At the rev-vdW-DF2 level, InGa2TeSSe (space group Cm) (remark: doubtful: it includes the strain energy of another functional's geometry) shows a ΔE_mix vs. Cm InGa2Te2Se and Cm InGa2S2Se of 11.31 meV atom⁻¹.